Simulation summary

| formula | symmetry | method | energy above the other structure by the RPA [meV per atom] |
|---|---|---|---|
| B20 RhSi | - | the RPA on two polymorphs (on r²SCAN's orbitals) | 36 |
| L21 Ni₂ZrGa | - | the RPA on two polymorphs (on r²SCAN's orbitals) | 46 |
| akimotoite (MgSiO₃) | R3̄ | the RPA on two polymorphs (on r²SCAN's orbitals) | 99 |